Calculated properties

Formula, Space group, System, Method, Remark, Ionization potential (IP) [eV]
Pt₂SSe₃, No. 6, "two-dimensional structure, 2 layers", r2SCAN+rVV10, doubtful, 5.21